First-principles data

transition-state theory on HSE06-D3(BJ)//r2SCAN+rVV10 gives the reaction SiH3* → SiH2* + H* (decomposition of an adsorbed fragment; the group's H moves to a surface Al atom that is two bonds from its site, and its Si atom bonds to a surface As atom that is three or more bonds from its site) at two bonded surface atoms (Al-SiH3 and As-H) on (110)-oriented AlAs surface, otherwise free of adsorbates (1.36 nm² supercell) (remark: r2SCAN+rVV10 missed its lab check on barriers) a log10 of the rate constant of crossing the barrier in s⁻¹ (400 °C) of 5.4, a log10 of the rate constant of crossing the barrier in s⁻¹ (550 °C) of 6.5 and a log10 of the rate constant of crossing the barrier in s⁻¹ (700 °C) of 7.3.
transition-state theory on r2SCAN+rVV10 predicts that the reaction Et* → CH2=CH2* + H* (ligand's decomposition on a metal; following C2H6 → Et* + H) on clean (111) surface of Al (1.10 nm² surface cell) has a log10 of the rate constant of crossing the barrier in s⁻¹ (100 °C) of -5.7, a log10 of the rate constant of crossing the barrier in s⁻¹ (200 °C) of -1.7, a log10 of the rate constant of crossing the barrier in s⁻¹ (300 °C) of 0.9 and a log10 of the rate constant of crossing the barrier in s⁻¹ (400 °C) of 2.7.
transition-state theory on rev-vdW-DF2//r2SCAN+rVV10 predicts that the reaction Ga(C2H5)3(g) → Ga(C2H5)2* + C2H5* (dissociative adsorption; Ga(C2H5)2 goes to the P atom and C2H5 to the In atom) at two bonded surface atoms (bare In and bare P) on clean (110)-oriented InP surface (1.47 nm² supercell) (remark: r2SCAN+rVV10 missed its lab check on barriers; a higher saddle may lie on the way) has a log10 of the rate constant of crossing the barrier in s⁻¹ (from the adsorbed state, 400 °C) of 8.8, a log10 of the rate constant of crossing the barrier in s⁻¹ (from the adsorbed state, 550 °C) of 9.4 and a log10 of the rate constant of crossing the barrier in s⁻¹ (from the adsorbed state, 700 °C) of 9.8.
transition-state theory on HSE06-D3(BJ)//r2SCAN+rVV10 with a ωB97M-V cluster correction predicts that the reaction N-H* + N-Ti(NMe2)3* → (N)2Ti(NMe2)2* + HNMe2 (later ligand exchange; following N-H* + Ti(NMe2)4 → N-Ti(NMe2)3* + HNMe2; the grafted Ti is bonded to one NH of the surface) on β-Si3N4(0001) slab with 6.0 NH2 and 6.0 NH surface sites per nm² (1.50 nm² supercell) (remark: r2SCAN+rVV10 missed its lab check on barriers; may be largely strain) has a log10 of the rate constant of crossing the barrier in s⁻¹ (100 °C) of -3.2, a log10 of the rate constant of crossing the barrier in s⁻¹ (200 °C) of 0.2, a log10 of the rate constant of crossing the barrier in s⁻¹ (300 °C) of 2.4 and a log10 of the rate constant of crossing the barrier in s⁻¹ (400 °C) of 3.9.
transition-state theory on r2SCAN+rVV10 predicts that the reaction O-InMe2* + N2O → O-InMe(OMe)* + N2 (oxidant's insertion; following O-H* + InMe3 → O-InMe2* + CH4; the grafted In is bonded to one O and one OH of the surface) on α-cristobalite SiO2(101) with 4.9 single silanols per nm² (1.63 nm² cell) (remark: not checked against measurements) has a log10 of the rate constant of crossing the barrier in s⁻¹ (from the adsorbed state, 300 °C) of -5.4 and a log10 of the rate constant of crossing the barrier in s⁻¹ (from the adsorbed state, 400 °C) of -2.8.
transition-state theory on rev-vdW-DF2//r2SCAN+rVV10 gives the reaction O-H* + O-SnBr3* → (O)2SnBr2* + HBr (later ligand exchange; following O-H* + SnBr4 → O-SnBr3* + HBr; the grafted Sn is bonded to one O and one OH of the surface) on hydroxylated rutile SnO2(110) with 4.7 terminal OH and 4.7 bridging OH per nm² (1.29 nm² surface cell) (remark: r2SCAN+rVV10 missed its lab check on barriers; sensitive to the slab's thickness; the products lie above the transition state) a log10 of the rate constant of crossing the barrier in s⁻¹ (100 °C) of 1.1, a log10 of the rate constant of crossing the barrier in s⁻¹ (200 °C) of 3.7, a log10 of the rate constant of crossing the barrier in s⁻¹ (300 °C) of 5.5 and a log10 of the rate constant of crossing the barrier in s⁻¹ (400 °C) of 6.7.
transition-state theory on ωB97M-V//r2SCAN+rVV10 predicts that the ligand transfer F* + TiCl4 → Cl* + TiFCl3, which hands Cl to a top Hf atom (originally bonded to 6 F) on amorphous HfF4 (1.39 nm² surface cell) (remark: r2SCAN+rVV10 missed its lab check on barriers; a higher saddle may lie on the way; a lower path may exist; one site of one small amorphous model; the products lie above the transition state) has a log10 of the rate constant of crossing the barrier in s⁻¹ (from the adsorbed state, 150 °C) of 10.9, a log10 of the rate constant of crossing the barrier in s⁻¹ (from the adsorbed state, 250 °C) of 11.2 and a log10 of the rate constant of crossing the barrier in s⁻¹ (from the adsorbed state, 350 °C) of 11.3.
transition-state theory on rev-vdW-DF2//r2SCAN+rVV10 predicts that the reaction Ge-H* + WF6 → Ge-F* + WHF5 (ligand's swap with surface hydrogen) on H-terminated Ge(100)-(2×1) with one H per dimer atom (1.28 nm² surface cell) (remark: not checked against measurements; a higher saddle may lie on the way; the products lie above the transition state) has a log10 of the rate constant of crossing the barrier in s⁻¹ (from the adsorbed state, 300 °C) of 2.9 and a log10 of the rate constant of crossing the barrier in s⁻¹ (from the adsorbed state, 400 °C) of 4.2.
transition-state theory on HSE06-D3(BJ)//r2SCAN+rVV10 gives the reaction H* + H* → H2(g) (recombinative desorption) at two neighbouring top atoms (Ga-H and Ga-H) on In0.25Ga0.75N(0001) surface with hydrogen adatoms (H coverage of 3/4 monolayer, surface supercell of 1.11 nm²) (remark: r2SCAN+rVV10 missed its lab check on barriers; one random arrangement of the alloy) a log10 of the rate constant of crossing the barrier in s⁻¹ (700 °C) of 1.5, a log10 of the rate constant of crossing the barrier in s⁻¹ (900 °C) of 3.8 and a log10 of the rate constant of crossing the barrier in s⁻¹ (1100 °C) of 5.4.
transition-state theory on rev-vdW-DF2//r2SCAN+rVV10 predicts that the reaction O-H* + Zr(NMe2)4 → O-Zr(NMe2)3* + HNMe2 (first ligand exchange) on α-Al2O3(0001) after chlorination, bearing 5.1 terminal Cl and 5.1 bridging OH per nm² (1.37 nm² surface cell) (remark: r2SCAN+rVV10 missed its lab check on barriers; a higher saddle may lie on the way; a lower path may exist) has a log10 of the rate constant of crossing the barrier in s⁻¹ (from an intermediate, 100 °C) of -33.9, a log10 of the rate constant of crossing the barrier in s⁻¹ (from an intermediate, 200 °C) of -24.0, a log10 of the rate constant of crossing the barrier in s⁻¹ (from an intermediate, 300 °C) of -17.5 and a log10 of the rate constant of crossing the barrier in s⁻¹ (from an intermediate, 400 °C) of -13.0.
transition-state theory on r2SCAN+rVV10 gives the reaction N-H* + AlCl3 → N-AlCl2* + HCl (first ligand exchange) on Si(100)-2×1 surface with one NH2 and one H per dimer and all NH2 groups aligned on one side of the row (1.18 nm² supercell) (remark: this method missed its lab check on barriers; the products lie above the transition state; the saddle may be that of another motion) a log10 of the rate constant of crossing the barrier in s⁻¹ (from the adsorbed state, 100 °C) of 1.9, a log10 of the rate constant of crossing the barrier in s⁻¹ (from the adsorbed state, 200 °C) of 4.4, a log10 of the rate constant of crossing the barrier in s⁻¹ (from the adsorbed state, 300 °C) of 6.0 and a log10 of the rate constant of crossing the barrier in s⁻¹ (from the adsorbed state, 400 °C) of 7.2.
transition-state theory on HSE06-D3(BJ)//r2SCAN+rVV10 gives the reaction GaCl3(g) → GaCl2* + Cl* (dissociative adsorption; GaCl2 goes to the As atom and Cl to the Ga atom) at two bonded surface atoms (bare Ga and bare As) on GaAs(110) surface without adsorbates (1.35 nm² surface cell) (remark: r2SCAN+rVV10 missed its lab check on barriers) a log10 of the rate constant of crossing the barrier in s⁻¹ (from the adsorbed state, 400 °C) of 7.0, a log10 of the rate constant of crossing the barrier in s⁻¹ (from the adsorbed state, 550 °C) of 8.1 and a log10 of the rate constant of crossing the barrier in s⁻¹ (from the adsorbed state, 700 °C) of 8.8.
transition-state theory on HSE06-D3(BJ)//r2SCAN+rVV10 predicts that the reaction SiCl3* → SiCl2* + Cl* (further dissociation; following Si2Cl6 → SiCl3* + SiCl3*; the grafted Si is bonded to one O of the surface; SiCl3 = trichlorosilyl) on bare anatase TiO2(101) (1.16 nm² cell) (remark: not checked against measurements; its electronic state is in doubt; other bonds change too) has a log10 of the rate constant of crossing the barrier in s⁻¹ (from the start of the path, 100 °C) of -9.6, a log10 of the rate constant of crossing the barrier in s⁻¹ (from the start of the path, 200 °C) of -5.0, a log10 of the rate constant of crossing the barrier in s⁻¹ (from the start of the path, 300 °C) of -2.0 and a log10 of the rate constant of crossing the barrier in s⁻¹ (from the start of the path, 400 °C) of 0.1.
transition-state theory on r2SCAN+rVV10 predicts that the reaction O-H* + Si2Cl6 → O-Si(SiCl3)Cl2* + HCl (first ligand exchange; SiCl3 = trichlorosilyl) on hydroxylated wurtzite ZnO(10-10), with 3.0 terminal OH, 3.0 bridging OH and 3.0 H2O per nm² (1.34 nm² cell) (remark: this method missed its lab check on barriers; a barrierless path may exist; a lower path may exist; a more strongly bound state lies off this path) has a log10 of the rate constant of crossing the barrier in s⁻¹ (from the adsorbed state, 100 °C) of 7.6, a log10 of the rate constant of crossing the barrier in s⁻¹ (from the adsorbed state, 200 °C) of 8.7, a log10 of the rate constant of crossing the barrier in s⁻¹ (from the adsorbed state, 300 °C) of 9.4 and a log10 of the rate constant of crossing the barrier in s⁻¹ (from the adsorbed state, 400 °C) of 9.9.
transition-state theory on HSE06-D3(BJ)//r2SCAN+rVV10 predicts that the ligand transfer F* + MoO2Cl2 → Cl* + MoO2FCl, which hands Cl to a top La atom (originally bonded to 9 F) on LaF3 (0001) (1.33 nm² surface cell) (remark: r2SCAN+rVV10 missed its lab check on barriers; a higher saddle may lie on the way; a lower path may exist; the products lie above the transition state) has a log10 of the rate constant of crossing the barrier in s⁻¹ (from the adsorbed state, 150 °C) of 10.0, a log10 of the rate constant of crossing the barrier in s⁻¹ (from the adsorbed state, 250 °C) of 10.5 and a log10 of the rate constant of crossing the barrier in s⁻¹ (from the adsorbed state, 350 °C) of 10.8.
transition-state theory on rev-vdW-DF2//r2SCAN+rVV10 predicts that the reaction SiH2Cl* → SiHCl* + H* (decomposition of an adsorbed fragment; the group's H moves to a surface Si atom that is three or more bonds from its site, and its Si atom bonds to a surface Si atom that is two bonds from its site) at the two atoms of one dimer (Si-SiH2Cl and Si-Cl) on otherwise clean Si(001)-2×1 with one P atom in the nearest top site of the same kind that isn't bonded to the site (2.36 nm² surface cell) (remark: r2SCAN+rVV10 missed its lab check on barriers; a bare dimer is flat rather than buckled in some state; a lower path may exist; its electronic state is in doubt; the reference surface relaxed to a lower form) has a log10 of the rate constant of crossing the barrier in s⁻¹ (400 °C) of 3.8, a log10 of the rate constant of crossing the barrier in s⁻¹ (600 °C) of 5.9, a log10 of the rate constant of crossing the barrier in s⁻¹ (800 °C) of 7.2 and a log10 of the rate constant of crossing the barrier in s⁻¹ (1000 °C) of 8.1.